| Formula | Space group | Case | Functional | Remark | ω_max(Γ) [cm⁻¹] |
|---|---|---|---|---|---|
| Al2InSb3 | P3m1 | uniaxially strained by +1.5% along [1-100], zero transverse strain | PET-OMAD-S (machine-learned potential) | without LO-TO splitting | 311 |
| CuZn2O3 | P63mc | - | SevenNet-0 (machine-learned potential) | without LO-TO splitting | 480 |